First-principles data

Compound	Symmetry	Case	Theory	Remark	Result	measured
4H-SiC	P63mc	started as P63mc (form 1)	rev-vdW-DF2	-	computed band gap 2.2 eV	band gap 3.2 eV (4H, indirect)
In2SeS	P-6m2	at 0.5 GPa	PBE+D3(BJ)	-	change in volume -1.738 %	-
NbNi₂Si₄Ta	#47	at 2.5 GPa	PBE	-	density of states within about 0.2 eV of the Fermi level 0.298 states/eV per atom	-
Ba₃O₉SnTi₂	#123	-	PBE+U	-	mean electron mass 0.39 electron masses	-
Pb₂SSe	#38	-	r2SCAN+rVV10	doubtful: it includes the strain energy of another functional's geometry	energy of formation -0.7 eV per atom	-
Ta2WGe6	C222	-4.5% uniaxial strain along [100]	LDA	-	computed band gap 0.0 eV	-
As₂NiO₆	#162	+2% biaxial strain in the (0001) plane	PBE	-	strain normal to the (0001) plane -1.265 %	-
C₂NbSi	#156	P3m1 order with 38% unlike pairs	BLYP	-	density of states within about 0.4 eV of the Fermi level 0.386 states/eV per atom	-